DFT results

Sr₂NBr (strontium nitride bromide) [P3̄m1, No. 164] | r2SCAN+rVV10 | density 4.65 g/cm³ | energy above competing phases 44 meV/atom | cohesive energy 4.06 eV/atom
KY(SO₄)₂ (potassium yttrium sulfate) [C2, No. 5] | GGA-PBEsol | density 3.13 g/cm³
Au₃P₃H₄ [C2/c, No. 15] | r²SCAN | density 5.12 g/cm³ | cohesive energy 3.04 eV/atom
Pd₆Mn₇Ge₅ [P6̄2m, No. 189] | r²SCAN | density 8.28 g/cm³ | energy above competing phases 40 meV/atom | cohesive energy 4.07 eV/atom | states at Fermi level 0.33 per eV per atom
UPTe [I4/mmm, No. 139] | r2SCAN+rVV10 | density 9.14 g/cm³ | energy above competing phases -8 meV/atom | cohesive energy 5.02 eV/atom | states at Fermi level 0.29 per eV per atom
δ-aluminum oxyhydroxide [Pmn2₁, No. 31] | GGA-PBE | density 3.42 g/cm³ | energy above competing phases 35 meV/atom | cohesive energy 5.23 eV/atom [expt.: density = 3.533 g/cm³ (δ)]
Ti₅Te₄ [I4/m, No. 87] | GGA-PBE | density 6.38 g/cm³ | energy above competing phases -74 meV/atom | cohesive energy 4.70 eV/atom | states at Fermi level 0.75 per eV per atom
Bi2TiO5 [I4mm] | r2SCAN+rVV10 | density 6.76 g/cm³ | cohesive energy 4.98 eV/atom
NiFeSi [Pnma, No. 62] | r²SCAN | density 6.93 g/cm³ | energy above competing phases 32 meV/atom | cohesive energy 5.02 eV/atom | states at Fermi level 0.33 per eV per atom
Cr₂MnSe₄ [Fd3̄m, No. 227] | HSE | density 5.17 g/cm³
NiSc [Pnma, No. 62] | r²SCAN | density 5.28 g/cm³ | energy above competing phases 20 meV/atom | cohesive energy 4.79 eV/atom | states at Fermi level 0.69 per eV per atom
W₃O₈Cl₂ [P6, No. 168] | r²SCAN | density 4.08 g/cm³ | cohesive energy 5.87 eV/atom
Cs3NiO2(O2) [P21/m] | r2SCAN+U | density 4.46 g/cm³ | energy above competing phases 68 meV/atom | states at Fermi level 0.57 per eV per atom
Zr₅Sb₃ [P6₃/mcm, No. 193] | r²SCAN | density 7.54 g/cm³ | energy above competing phases 10 meV/atom | cohesive energy 5.26 eV/atom | states at Fermi level 0.70 per eV per atom
LiRaSF [P4/nmm] | r²SCAN | density 5.55 g/cm³ | energy above competing phases 37 meV/atom | cohesive energy 4.40 eV/atom
RhZr [Pnma, No. 62] | r²SCAN | density 8.91 g/cm³ | energy above competing phases -81 meV/atom | cohesive energy 6.44 eV/atom | states at Fermi level 0.41 per eV per atom